HSE06 hybrid DFT run on Au3AgSn3 (R-3, rhombohedral), Zn(Ag), 1 in 4 finished: ΔE_sub = 0.03 eV
r2SCAN meta-GGA run on zinc-blende ZnSe finished: lattice constant a = 5.665 Å [experiment: a = 5.671 Å (300 K)]
rVV10 run on Mo6MnTe6 (C2/m, monoclinic), Mo(i)^{0}, 26-atom cell (remark: not the ground state; doubtful) finished: electronic density of states near the Fermi level (within about 0.4 eV) = 0.490 states/eV per atom, spin polarization near the Fermi level = -4.38 %, total magnetic moment per cell = 6.154 μB, largest local magnetic moment (spin contribution) = 3.517 μB
PET-OMat-S (machine-learned potential) run on TaV3Fe4P4 (Pm, monoclinic) finished: volume = 11.8 A^3/atom
DFT (PBEsol) run on RbAgI2 (I-4m2), neutral Ag interstitial, 36-atom cell (remark: doubtful: the moment doesn't fit the electron count, so bands are partly filled on this k-mesh) finished: total magnetic moment per cell = 0.750 μB, largest local magnetic moment (spin contribution) = 0.134 μB
r²SCAN+rVV10 run on HfCrRuAl (F-43m, cubic), Ti(Cr), 1 in 8 finished: total magnetic moment per cell = 22 μB, largest local magnetic moment (spin contribution) = 3.268 μB
r²SCAN+D4 run on SrB2S4 (Cc, monoclinic), Cl(S) (site 2 of 4), 1 in 24 finished: ΔE_sub = 1.44 eV
DFT (PBEsol) run on Zr3Fe (P4/mmm, tetragonal) finished: bulk modulus B = 113 GPa
DFT (PBEsol) run on ScZr7 (Immm, orthorhombic), (010) slab, 9.8 Å film finished: electronic density of states near the Fermi level (within about 0.2 eV) = 1.316 states/eV per atom
r2SCAN meta-GGA run on V6SnGe (Pm-3, cubic), Vac(Sn)^{0}, 32-atom cell, from the pure elements finished: ΔE_f = 3.89 eV
DFT-LDA run on FeCo6Ni2, (001)-oriented slab, about 10 Å thick (on the ordered crystal's own axes) finished: vacuum work function = 4.60 eV
HSE06 hybrid DFT run on CdZn2O3 (Cc, monoclinic), (010) slab, 5.0 Å film finished: ⟨d_NN⟩ = 1.930 Å, distance between the top and bottom atomic planes of the slab = 3.273 Å, minimum interatomic distance = 1.859 Å
r²SCAN+D4 run on CsRbHgF6 (P3m1, trigonal), O(i)^{0}, 27-atom cell finished: electronic density of states near the Fermi level (within about 0.4 eV) = 0.498 states/eV per atom
PET-OMAD-S (machine-learned potential) run on CuPtSb (F-43m, cubic) finished: softest optical mode frequency at q = 0 (negative if unstable) = 137.3 cm-1
DFT (PBEsol) run on Cs2NbBr2I4 (I4/mmm, tetragonal), V(Nb)^{0}, 36-atom cell, from the pure elements finished: ΔE_f = 3.78 eV
r²SCAN+SOC run on W3Mo3RuIr (R3, rhombohedral), Ru(Ir)^{0}, 32-atom cell, from the pure elements finished: ΔE_f = 0.56 eV
SG4 run on Nb3Au2 (I4/mmm, tetragonal) finished: electronic density of states near the Fermi level (within about 0.4 eV) = 0.651 states/eV per atom
r2SCAN meta-GGA run on Rh2CuSi (Fm-3m, cubic), Ru(Rh), 1 in 16 finished: electronic density of states near the Fermi level (within about 0.4 eV) = 0.493 states/eV per atom
r2SCAN meta-GGA run on Hf8C3N2 (C2/m, monoclinic), V(Hf)^{0} (next to 2 C and 1 N), 26-atom cell, from the pure elements finished: ΔE_f = 3.67 eV
DFT (PBEsol) run on SrRhO6I (P312), neutral F interstitial, 27-atom cell, from the pure elements finished: ΔE_f = -0.48 eV
rev-vdW-DF2 run on Bi3GaS3Te2Se (Pm) finished: ΔE_mix vs. Pm Bi3GaS3Te3 and Pm Bi3GaS3Se3 = 0.325 meV per atom
DFT (PBEsol) run on ZrAgZn2 (Fm-3m) finished: calculated VBM–CBM gap = 0.00 eV
DFT-LDA run on Ti5Se4 (I4/m), Gd substituting for Ti (12-fold site), 1 in 15 finished: electronic density of states near the Fermi level (within about 0.4 eV) = 0.811 states/eV per atom, spin polarization near the Fermi level = -2.07 %, total magnetic moment per cell = 7.482 μB, largest local magnetic moment (spin contribution) = 6.987 μB
HSE06+D3(BJ) run on Ta5NbC3Se6 (Cm) finished: electronic density of states near the Fermi level (within about 0.4 eV) = 0.177 states/eV per atom, ΔE_mix vs. R-3m Nb2CSe2 and R-3m Ta2CSe2 = -2.176 meV per atom